r²SCAN predicts that the (110) orthorhombic ruthenium ditelluride surface has a γ<sub>surf</sub> of 1.15 J/m².
r2SCAN0 predicts that Ca<sub>7</sub>Ag(O<sub>2</sub>)<sub>8</sub> (P1, #1) has an average volume per atom of 12.4 Å3/atom.
r²SCAN gives ScAl<sub>2</sub>B<sub>6</sub> (scandium aluminum boride) (Pbam, #55) a mass density of 3.35 g/cm³, an E<sub>compound</sub> − E<sub>competing</sub> phases of 18 meV per atom, a cohesive energy per atom of 5.73 eV/atom and an electronic density of states at the Fermi level N(E<sub>F</sub>) of 0.18 per eV per atom.
r²SCAN gives the Na-Ca-Bi compound NaCaBi<sub>2</sub> (P4/mmm, #123) a modulus of rigidity (G) of 17 GPa and a Young's modulus of 44 GPa.
the study of adsorption in BEEF-vdW (on RPBE's structures) predicts that the (10-10) facet of Au<sub>2</sub>PbSb (gold lead antimonide) (P-6m2, #187) has a BEEF-vdW ensemble standard deviation of the COOH adsorption energy of 0.17 eV, a BEEF-vdW error estimate for the adsorption energy of COOH relative to that of HCOO of 0.28 eV and a BEEF-vdW ensemble standard deviation of the HCOO adsorption energy of 0.33 eV.
HSE gives Cs<sub>2</sub>Gd<sub>6</sub>N<sub>2</sub>Te<sub>7</sub> (C2/m, #12) a calculated band gap of 1.40 eV.
HSE predicts that Fe<sub>2</sub>Ge<sub>3</sub>O<sub>8</sub> (P4<sub>3</sub>32, #212) (remark: the magnetic order is undecided) has a maximum on-site magnetic moment of 3.32 Bohr magnetons, a magnetic polarization J of 0.00 T and an energy of the lowest non-ferromagnetic order relative to the ferromagnetic state of -15 meV per magnetic atom.
GGA-PBEsol gives Cu<sub>8</sub>Ga<sub>7</sub>SbO<sub>16</sub> (C2/m, #12) a formation energy from the elements of -1.27 eV/atom.
G0W0@r2SCAN gives ScGaN<sub>2</sub> (scandium gallium nitride) (Pna2<sub>1</sub>, #33) (start: r²SCAN) a lowest direct E<sub>g</sub>^QP (G0W0 from r2SCAN) of 4.56 eV and a minimum direct gap minus fundamental gap from G0W0 on top of r2SCAN of 0.00 eV.
HSE predicts that Ba15CaCu8O24 (C2) has an average volume per atom of 16.7 Å3/atom.
r²SCAN gives Sc<sub>5</sub>Pt<sub>4</sub>Ge<sub>6</sub> (scandium platinum germanide) (Immm, #71) a formation energy from the elements of -1.00 eV/atom.
RPBE gives the (131) facet of La-Ni-Sn compound LaNiSn<sub>2</sub> (Cmcm, #63) a RPBE ΔE<sub>ads</sub>(*O) of -0.84 eV, a ΔE_CO* (RPBE) of -1.29 eV and a ΔE(*O) − ΔE(*CO) (GGA-RPBE) of 0.45 eV.
r²SCAN predicts that the (211) facet of CoRu<sub>2</sub>B<sub>2</sub> (cobalt ruthenium boride) (P4/mbm, #127) has a γ<sub>surf</sub> of 2.42 J/m².
r2SCAN+rVV10 predicts that BeCdGe<sub>2</sub>As<sub>4</sub> (I-4, #82) has a modulus of rigidity (G) of 42 GPa and a Young's modulus of 104 GPa.
r²SCAN gives CsSc3Te4 (P-3m1) an average surface energy of the equilibrium crystal shape of 0.40 J/m², an area fraction of the dominant facet family in the Wulff shape of 40 %, an ECS flatness of 1.194, an elongation of the equilibrium crystal shape of 1, an equilibrium crystal shape (ECS) sphericity Ψ of 0.89 and an E<sub>form</sub> (5 nm NP) of -1.298 eV/atom.
HSE predicts that Ag2MgGeSe2S2 (C2) has a calculated band gap of 1.58 eV.